Simulation summary

Ca6ZrS8 (Fm-3m, No. 225) / MS-B86bl / volume 25.1 Å^3/atom
NaInGeO4 (I-4, No. 82) / DFT (r2SCAN) / volume 16.1 Å^3/atom